Simulation summary

According to r2SCAN+rVV10//rev-vdW-DF2, the surface reaction NiI(ads) → Ni(ads) + I(ads) on Al-terminated Ni2Al3(10-11) (remark: this method puts whole depositions too far uphill) has a ΔE of reaction with adsorbates at infinite separation of 0.40 eV.
At the r2SCAN+rVV10 level, wz-GaN with a cation-site Nd concentration of 33.3% (stress-free, one quasi-random Ga32Nd16N48 cell, single domain) (remark: this method missed its lab check) shows a piezoelectric charge constant d33 of 12.2 pm/V, a piezoelectric charge constant d31 of -6.9 pm/V, a piezoelectric charge constant d15 of -11.2 pm/V and an effective piezoelectric coefficient d33,f of a clamped film along c of 5.48 pm/V.
At the PW6B95-D3(BJ)//ωB97X-D3(BJ) level, GaClF2 + HCl → GaCl2F + HF (gas-phase protonolysis) (remark: the same calculation in ωB97M-V missed its lab check on activation energies) shows an enthalpy of activation at 298 K (singlet pathway, from separated reactants) of -29.2 kJ/mol.
At the HSE06 level, a Sn substitutional on Se in rhombohedral Bi2Se3 in No. 166 (on the 6c site with 3 Bi neighbours at a mean 2.85 Å) (remark: this charge state isn't settled) shows a closest tin–selenium distance, charge state +4 of 2.67 Å, a displacement of Sn from the lattice site in charge state +4 of 1.37 Å, a closest tin–selenium distance, charge state 0 of 2.72 Å, a displacement of Sn from the lattice site in charge state 0 of 0.62 Å, a closest tin–bismuth distance, charge state -1 of 3.01 Å and a displacement of Sn from the lattice site in charge state -1 of 0.57 Å.
According to ωB97M-V/SMD//B3LYP-D4 with no outer waters, [Hg(SO4)(OH)(H2O)2]− in water (distorted seesaw, singlet, ligand bound by 1 sulfuryl O; ligand, in any protonation state: sulfate) has an IAO charge on Hg of 1.37 e, a net charge on the SO4 ligand from IAO population analysis of -1.62 e, a q_IAO(OH ligand) of -0.65 e, a mean IAO partial charge on the H₂O ligands of -0.05 e and an IAO charge on the most positive H of 0.410 e.
At the HSE06 on r2SCAN geometries level, an In atom (bonded to 5 O at 2.11 to 2.26 Å) in In-Ga-Zn oxide (amorphous, 2:3:1 metal atomic ratio) (defect-free, quenched sample 6) (remark: such values missed their lab check, which had only other elements; a learned potential made the glass; the sign means little, as η is near 1) shows a ¹¹⁵In nuclear quadrupole coupling constant (C_Q) of 166 MHz.
At the HSE06 + transition-state theory with r2SCAN prefactors level, interstitial H in amorphous In-Ga-Zn oxide (In:Ga:Zn = 3:1:1) (168-atom sample no. 8) (remark: a learned potential made the glass; the activation energy is too high, to judge by measurements) shows a log10 of the defect diffusion coefficient in cm²/s for charge state +1 at 100 °C of -19.8, a log10 of the defect diffusion coefficient in cm²/s for charge state +1 at 200 °C of -15.7, a log10 of the defect diffusion coefficient in cm²/s for charge state +1 at 300 °C of -13.0 and a log10 of the defect diffusion coefficient in cm²/s for charge state +1 at 400 °C of -11.1.
According to LC-ωPBE-D3(BJ)/SMD//B3LYP-D4, the breaking of the Ge-O bond in a cluster model of SiGe oxide, Ge(OH)3-OSiH3, on reaction with HF in the aqueous phase (6 further explicit waters, etchant at 1 mol/L, associative path) (remark: this method missed its lab check) has a G_rel of the reactant complex (RC) at 25 °C, with the infinitely separated reactants set to zero of 23.6 kJ/mol, a Gibbs free energy change at 25 °C from the separated reactants to transition state 1 (Ge-F bond-forming step) of 41.4 kJ/mol, a Gibbs free energy at 25 °C of adduct intermediate Int1 referenced to the infinitely separated reactants of 21.6 kJ/mol, a Gibbs free energy of TS2 (2 H transfers) relative to the separated reactants at 25 °C of 33.7 kJ/mol, a second-intermediate free energy referenced to the free reactants (adduct, 25 °C) of 28.4 kJ/mol and a Gibbs free energy of TS3 (Ge-O bond cleavage) relative to the separated reactants at 25 °C of 40.9 kJ/mol.
At the r2SCAN ΔSCF on r2SCAN+rVV10 geometries level, a surface Hf atom (bonded to 6 O, and to O of the adsorbate; 1.6 Å below the adsorbate-free surface's top heavy atom) beside the adsorbed product of the step Ru(dmbd)(CO)3 → Ru(dmbd)(CO)2* + CO (dmbd = 2,3-dimethylbutadiene) on hydroxylated monoclinic HfO2(-111), with 2.3 terminal OH and 2.3 bridging OH per nm² (coverage 0.76 per nm²) (remark: its lab check passed, but had no case like this; its calibration, in a metal, may not carry over; the product may have lower forms; less sure for a transition metal in a compound) shows a Hf 4f7/2 BE (vs. E_vac of the adsorbate-free surface, one-point calibration to experiment) of 21.63 eV.
According to r2SCAN, a Si substitutional on P in MoP in No. 187 has a q_Bader(Si) of -0.10 e, a local magnetic moment on Si of 0 μ_B, a defect relaxation volume of 1.1 Å3, a minimum Si-Mo distance of 2.48 Å and a minimum Si-P distance of 3.17 Å.
At the LAK on r2SCAN geometries level, a Zn atom (bonded to 4 O; 3.77 Å from the defect) at an O vacancy (charge +2; the missing O was bonded to 3 Zn; nearest metals Zn at 2.1 Å, Zn at 2.2 Å, Zn at 2.8 Å, Zn at 2.8 Å and Zn at 3.2 Å) in amorphous oxide of In and Zn in the atomic ratio 1:2 (remark: such values missed their lab check; a learned potential made the glass; the sign means little, as η is near 1) shows a ⁶⁷Zn C_Q of 14.0 MHz.
According to r2SCAN+rVV10, the band of the rock of CH3 bonded to Si (mixed with the antisymmetric Si-C stretch of CH3 bonded to Si; motion of the slab's own bonds; the 3rd highest in wavenumber of 3 such; 2 modes per cell) at the reacting site before the step O-SiMe3* + ZrCp(NMe2)3 → O-Zr(C5H5)(NMe2)2* + SiMe3(NMe2) (earlier: SiMe3(NMe2) binds at O-H and loses NMe2 as HNMe2) on Q³ α-cristobalite SiO2(101) surface (4.9 SiOH nm⁻²) (1.6 nm² cell) (remark: such values missed their lab check in r2SCAN+rVV10; less sure, as it couples to atoms that were held) has an ω_harm (intensity-weighted mean) of 665 cm⁻¹ and a harmonic vibrational frequency upon H-to-D isotopic substitution of 501 cm⁻¹.
At the HISS level, the vacancy–Sn complex (Va_In–Sn_Ga) in InGaZnO4 in No. 10 (with its cations ordered, on the In site with 6 O neighbours at a mean 2.19 Å, net spin 1 μB at charge -1 and 0 μB at charge -2) (remark: the same atoms are lower as another defect; such values missed their lab check) shows a free-to-bound emission linewidth at 0 K (electron capture in charge state -1) of 0.53 eV.
According to HSE06, the H–Al complex (H_i–Al_Zr) in monoclinic ZrO2 (charge -1, spin 1/2, about C1 symmetry, nucleus: Zr with 7 O at 2.03 to 2.31 Å, 3.92 Å from the atom with the most spin) (remark: hardly checked against measurements for such a metal; this charge is never the stable one; much of the isotropic part may be the PAW potential's error; the isotropic part is numerically unsure by about 3 MHz; the orbital term is left out, and may be large; the isotropic part lacks core polarization) has a ⁹¹Zr hyperfine interaction tensor eigenvalue closest to zero of 4.78 MHz, a zirconium-91 principal hyperfine coupling (intermediate in magnitude) of 5.77 MHz and a largest-magnitude principal value of the ⁹¹Zr hyperfine tensor of 7.94 MHz.
At the r2SCAN level, NbAl3 in I4/mmm (D022 structure, under a constant hydrostatic pressure of 8 GPa, in tension along [001], other stresses relaxed, stress and strain counted from the hydrostatic state) (remark: past the first instability in r2SCAN) shows a transverse strain ε⊥ orthogonal to [100] and the load under an applied tensile strain of 20% of -1.8 %, a transverse strain ε⊥ orthogonal to [100] and the load under an applied tensile strain of 22.5% of -2.0 %, a transverse strain ε⊥ orthogonal to [100] and the load under an applied tensile strain of 25% of -2.1 %, a transverse strain ε⊥ orthogonal to [100] and the load under an applied tensile strain of 27.5% of -2.3 %, a transverse strain ε⊥ orthogonal to [100] and the load under an applied tensile strain of 30% of -2.4 % and a transverse strain ε⊥ orthogonal to [100] and the load under an applied tensile strain of 32.5% of -2.5 %.
At the r2SCAN+rVV10//rev-vdW-DF2 level, Zr(MeCp)2(CH3) adsorbed on Al-terminated D023-ZrAl3(110) (remark: the same calculation in rev-vdW-DF2 missed its lab check; some starts fell apart, so it may be short-lived) shows a reaction energy of formation from solid zirconium, gaseous CH4 and gaseous H2 of 11.31 eV.